Calculated properties

compound	symmetry	functional	colour CIELAB (L*)	colour CIELAB (a*)	colour CIELAB (b*)	colour CIELAB (C*)
Pt2TiZn2	Cmmm, no. 65	DFT (r2SCAN)	75	4	4	6
Al2In2Sr	I4/mmm, no. 139	DFT (r2SCAN)	82	3	-6	7